DFT results

Formula	Case	Theory	Remark	Substitution energy relative to the clean slab, per O replaced by NH, with NH₃ as reactant and H₂O as by-product (negative if exothermic) [eV]
free-standing HfO₂ slab (parent phase: polar orthorhombic Pca21, orientation: (100), cation layers: 6)	c-axis polarization, NH-for-O substitution on both sides of the slab (2 per side, cell area 25 Å²)	one-shot HSE06 on r2SCAN+rVV10 orbitals and geometries	not checked against measurements; the bare film is only metastable	1.008
freestanding (001)-oriented tetragonal Hf₀.₅Zr₀.₅O₂ (P42/nmc) thin film with a thickness of 6 cation layers	alternating Hf/Zr planes, NH replacing O at a coverage of 1 per 26 Å² per side, indexed to a 3.6 × 3.6 × 5.2 Å cell	HSE06 on r2SCAN+rVV10 geometries	not checked against measurements; the bare film is only metastable; it may have no barrier to the lower form; only metastable	0.999